{"formula": "hexagonal Sb3Sc2Y3", "sg": "P63/mcm, #193", "case": "La dopant on an Y site (La_{Y}), La doping level: 5.56%", "xc": "OFR2", "density of states within about 0.4 eV of the Fermi level [states/eV per atom]": 0.820}